DFT results

We ran r2SCAN on rhombohedral H₆PdPt (R-3) (remark: without LO-TO splitting) and found that its highest optical phonon frequency at Γ is 2064 1/cm. When stannite-type Ag₂S₄SnZn is calculated with PET-OMAD-S+D3(BJ) (machine-learned potential) (remark: without LO-TO splitting), the highest optical phonon frequency at Γ is 344 1/cm. When trigonal Mo₂Se₈Zr (P-3m1) is calculated with optB88-vdW (remark: without LO-TO splitting), the highest optical phonon frequency at Γ is 360 1/cm. We ran r2SCAN on BiO2 (C2/c) (-2.4% uniaxial strain along [100]) (remark: without LO-TO splitting) and found that its highest optical phonon frequency at Γ is 678 1/cm.